DFT results

Formula, Symmetry, System, Functional, Remark, Result, measured
BaAl2B2O7, "R32, no. 155", (0001) in-plane biaxial strain of +3%, revPBE+D3, doubtful, hole mass (harmonic mean over directions) 4.059 m_e, -
LuZr, "Cm, no. 8", uniaxial strain ε = -2.4% along [010], DFT (PBEsol), -, "density of states within about 0.2 eV of the Fermi level 1.227 states/eV per atom; energy relative to the unstrained cell 5.267 meV/atom; uniaxial stress, positive in tension -2.764 GPa", -
AuCuSn8, "C222, no. 21", -, DFT (PBEsol), -, longest distance from Au to its first shell of neighbours 2.895 Å, -
BaBeTe2, "R-3m, no. 166", -, GLLB-SC, -, calculated band gap 1.56 eV, -
Ti3CoPd2Ge3, "Amm2, no. 38", -, PET-OMat-S (machine-learned potential), -, formation energy -0.64 eV per atom, -
Ti6TaVC4, "Cm, no. 8", under 3 GPa pressure, SevenNet-0 (machine-learned potential), -, volume 12.9 Å³ per atom, -
Ba2Ni5Ga4, "Cmce, no. 64", -, DFT (PBE), -, lattice constant a 9.993 Å; lattice constant b 14.02 Å; lattice constant c 5.775 Å, -
Cu2TlSe2O10, "C2/m, no. 12", (001) in-plane biaxial strain of +3%, DFT (PBEsol), doubtful, lattice constant c 8.705 Å; strain normal to the (001) plane -3.376 %, -
SiO2, "Fd-3m, no. 227", -, DFT (PBEsol), -, formation energy -2.85 eV per atom, "formation enthalpy -3.13 eV/atom (β cristobalite, 298 K)"
Sr2LaTaO6, "Pmm2, no. 25", under 2 GPa pressure, r2SCAN meta-GGA, -, volume 16.8 Å³ per atom, -
tetragonal PbTiO3, P4mm, -, GW (G₀W₀@PBE), -, calculated band gap 3.23 eV, -
RbVF3, P63/mmc, -, DFT (PBE), -, electron effective mass 0.60 electron masses, -
Ba4ZrMn3O12, R-3m, -, PBE+U, -, lattice constant a 5.789 Å; lattice constant c 28.54 Å, -
BaMn2As2, I4/mmm, -, DFT-LDA, doubtful, density of states within about 0.2 eV of the Fermi level 0.380 states/eV per atom, -
ScFeGe, P-62m, -, DFT (PBE), -, volume 16.0 Å³ per atom, -
CoPtNiAl3, "Amm2, no. 38", -, r2SCAN meta-GGA, -, volume 12.7 Å³ per atom, -
Mg3Zn3Al4N8, "C2, no. 5", uniaxial strain ε = +3% along [010], r2SCAN meta-GGA, doubtful, hole mass (harmonic mean over directions) 1.206 m_e, -
ZrN, "P6_3/mmc, no. 194", "+3% biaxial strain parallel to (0001), zero out-of-plane strain", DFT-LDA, doubtful, mean Fermi velocity 4.621 10⁵ m/s, -
Nb3CrC2, "Cm, no. 8", -, DFT (PBE), doubtful: it includes the strain energy of another functional's geometry, formation energy -0.32 eV per atom, -
In2GaP3, "P3m1, no. 156", uniaxial strain ε = -0.75% along [0001], HSE06@PBE, -, calculated smallest direct gap 1.335 eV, -
ScNbCo2Sb2, R3m, -, DFT-LDA, -, formation energy -0.73 eV per atom, -
ceria (CeO2), Fm-3m, "+2% biaxial strain in the (111) plane, other dimensions held", DFT (PBEsol), doubtful, electron effective mass 3.45 electron masses, -
SnGeS2, R-3m, -, DFT (PBEsol), -, bulk modulus 66 GPa, -
Sn3Ge2Si9, R3m, -, PET-OMat-S (machine-learned potential), -, elastic constant C11 103.5 GPa; elastic constant C12 35.61 GPa; elastic constant C13 50.50 GPa; elastic constant C33 91.12 GPa; elastic constant C44 -38.97 GPa, -